Computed values

V5O6 (P-1) (element: Li) was studied in derived from the filling of voids (a learned potential's choice of filling), where its Li insertion capacity equals 75 mAh/g.
Within r²SCAN+U, MoBa2O4 (Immm) is found to have a G of 60 GPa and a modulus of elasticity in tension of 154 GPa.
Within r²SCAN, K2NiF4-type Ba2RuO4 (I4/mmm) is found to have a crystallographic density Dx of 6.81 g/cm3, an E_compound − E_competing phases of -8 meV atom⁻¹, a cohesive energy (E_coh) of 5.40 eV/atom and a total DOS at the Fermi energy of 0.29 per eV per atom.
Within r²SCAN, AlCuMn2 (Fm-3m) is found to have an atomic volume of 13.6 Å³ per atom.